DFT (r2SCAN) predicts that the (001) surface of Zr2Ag [I4/mmm] (ending in Ag over Zr) has a WF of 3.84 eV.
DFT (r2SCAN) predicts that the (20-1) face of Al3Ca2Cu2 [C2/m, #12] (top layer 2 Ca, then Al) has a WF of 3.21 eV.
DFT (r2SCAN) gives the (011) face of Al2GaIr2NiZr3 [Amm2, #38] (top layer a half layer of Ga, then Ir) a WF of 4.34 eV.
DFT (r2SCAN) gives the (10-11) face of Ba2Mg17 [R-3m, #166] (top layer a half layer of Mg, then BaMg2) a WF of 3.19 eV.
DFT (r2SCAN) gives the (010) face of B4DyMo [Pbam, #55] (top layer B, then B and Dy) a WF of 4.31 eV.
DFT (r2SCAN) predicts that the (101) face of AgGa6Sr [P4/mmm, #123] (top layer Ga, then 2 Ga) has a WF of 4.36 eV.
DFT (r2SCAN) gives the (211) face of Ni6SnY12 [Im-3, #204] (top layer Y, then a half layer of Y and Ni) a WF of 3.05 eV.
DFT (r2SCAN) predicts that the (0001) face of Ge9Pd25 [P-3, #147] (top layer 3 Pd, then 2 Pd) has a WF of 4.51 eV.
DFT (r2SCAN) gives the (101) face of Ruddlesden-Popper Cu2F7K3 (top layer K, then F, K and F) a WF of 2.83 eV.
r2SCAN+rVV10 predicts that the (111) face of rock-salt LaSe [Fm-3m, #225] (top layer a half layer of Se, then La) has a WF of 4.09 eV.
DFT (r2SCAN) gives the (031) surface of Cu2AlS3 [Imm2] (ending in 3 S over Cu2Al) a WF of 6.48 eV.
DFT (r2SCAN) gives the (0001) face of 6H-BaO3Ru (top layer Ru, then 3 O) a WF of 4.18 eV.